Task: estimate the HSE06+rVV10 on r²SCAN+rVV10 geometries result for one Pt atom on free-standing pristine graphene, at 4% biaxial tension (remark: not checked against measurements).
Answer: barrier to pass through the sheet from where it lands 6.57 eV

Q: What does HSE06+rVV10 on r²SCAN+rVV10 geometries give for one Fe atom on free-standing graphene with a divacancy whose 4 rim atoms each carry one H (remark: not checked against measurements)?
A: The barrier to pass through the sheet from where it lands is 0.72 eV and the barrier to pass through the sheet from its deepest site is 0.72 eV.

Task: estimate the rev-vdW-DF2 on r²SCAN+rVV10 geometries result for Ta single atom + 2 V_S2 (adjacent columns) in free-standing 1H-WS2 monolayer (remark: not checked against measurements; leaving the opening costs more).
Answer: barrier to pass through the sheet from where it lands 2.58 eV

Task: estimate the HSE06+rVV10 on r²SCAN+rVV10 geometries result for Cd single atom + V_S(top) + V_S(bottom), same column, in free-standing 1H-WS2 monolayer (remark: not checked against measurements).
Answer: barrier to pass through the sheet from where it lands 4.66 eV

Task: estimate the HSE06+rVV10 on r²SCAN+rVV10 geometries result for one Cs adatom on free-standing monolayer h-BN with a four-atom hole (one N and its three neighbours) whose 6 rim atoms are replaced by O (remark: not checked against measurements).
Answer: barrier to pass through the sheet from where it lands 1.61 eV

Task: estimate the HSE06+rVV10 on r²SCAN+rVV10 geometries result for one In atom on free-standing monolayer h-BN with a single B vacancy whose 3 rim atoms are replaced by O (remark: not checked against measurements).
Answer: barrier to pass through the sheet from where it lands 4.99 eV

Task: estimate the RPBE on r²SCAN+rVV10 geometries result for Sn single atom + 2 V_Se2 (adjacent columns) in free-standing 1H-MoSe2 monolayer (remark: not checked against measurements; leaving the opening costs more).
Answer: barrier to pass through the sheet from where it lands 1.53 eV

Q: What does r²SCAN+rVV10 give for W on free-standing graphene with an O_4 divacancy (O substituting rim carbons) (remark: not checked against measurements; the atom falls into the opening, which then holds it; a hop in from further out wasn't calculated; leaving the opening costs more)?
A: The barrier to pass through the sheet from where it lands is 0.00 eV.